Computed values

MnCrO4 (space group I-4); r2SCAN+U; density ρ 2.12 g/cm³
H4PdSr2 (space group R3m); r2SCAN+rVV10; atomic volume 16.5 Å³/atom
LaPtAsO6 (space group P312); r2SCAN; density ρ 7.18 g/cm³; signed distance to the hull of all other phases (positive above) 54 meV atom⁻¹; E_coh 5.17 eV/atom
LiPPd2 (space group Fm-3m); r2SCAN; magnetic moment 0.00 Bohr magnetons per atom
AgB2LiO4 (space group P1); r2SCAN+rVV10; average sound velocity v_m 2.44 km/s; highest acoustic velocity v_max over all propagation directions 8.02 km/s; minimum acoustic velocity v_min over all propagation directions 1.16 km/s; longitudinal acoustic impedance of the polycrystalline aggregate 20.6 MRayl; κ_min (Cahill, 300 K) 1.08 W/mK
RhZr3 (space group I-42m); r2SCAN; bulk modulus 116 GPa
half-Heusler NiSbTb; r2SCAN; density ρ 8.88 g/cm³; signed distance to the hull of all other phases (positive above) -76 meV atom⁻¹
F7RhSr (space group P21); r2SCAN; atomic volume 15.3 Å³/atom
B2CdS6 (space group P21/c); PBE; magnetic moment 0.00 Bohr magnetons per atom
BeCaO5Sm2 (space group P212121); HSE06; density ρ 6.73 g/cm³; signed distance to the hull of all other phases (positive above) 4 meV atom⁻¹
AgO3TeTl (space group Iba2); r2SCAN+rVV10; calculated lowest direct bandgap 2.59 eV
bcc Fe; r2SCAN; magnetic moment 2.65 Bohr magnetons per atom [experiment: saturation moment per atom = 2.219 μB (bcc, extrapolated to 0 K)]
Gd2GePt (space group Amm2); r2SCAN; atomic volume 23.3 Å³/atom
Cl3RbTi (space group Pm-3m); r2SCAN+U+rVV10 (remark: the magnetic order is undecided); magnetic moment 0.00 Bohr magnetons per atom
Au3Bi2CsNa2 (space group R-3m); r2SCAN+rVV10; shear modulus μ 10.9 GPa; E 27.6 GPa
SbSe2Zr (space group P-3m1); r2SCAN+rVV10; mass fraction released as Se in the first step 21.3 %
CsNa2FeAs2 (space group C2/m); r2SCAN; atomic volume 27.2 Å³/atom
Bi2GeTe4 (space group R-3m); r2SCAN+D4; enthalpy of formation -0.19 eV/atom [experiment: formation enthalpy = -149.8 kJ/mol (298 K, EMF)]
Na6O7Si2 (space group P-1); r2SCAN; enthalpy of formation -2.38 eV/atom [experiment: Na6O7Si2 (phase not stated): formation enthalpy = -3583 kJ/mol, or -2.4755 eV/atom (298 K)]
Ag2O2Zn (space group C2/c); r2SCAN; density ρ 6.26 g/cm³; signed distance to the hull of all other phases (positive above) 98 meV atom⁻¹; E_coh 3.22 eV/atom
LaCu3S3 (space group Cmcm); PBE; density ρ 5.56 g/cm³; signed distance to the hull of all other phases (positive above) 35 meV atom⁻¹; E_coh 4.30 eV/atom
BeLiN (space group P21/c); HSE06; calculated lowest direct bandgap 3.22 eV
ordered Rb0.5Li0.5LuS2 (space group R-3m); r2SCAN+rVV10; enthalpy of formation -2.11 eV/atom
NaMnMoN3 (space group Cc); HSE06; enthalpy of formation -0.42 eV/atom